Calculated properties

W diffusion in bulk Mo was studied in DFT (PBEsol) (remark: the same calculation in r2SCAN missed its lab check), where its energy of the substitutional W above the most stable state of W there equals 0.00 eV and its energy of the pair of substitutional W and a vacancy on Mo sites above the most stable state of W there equals 2.98 eV.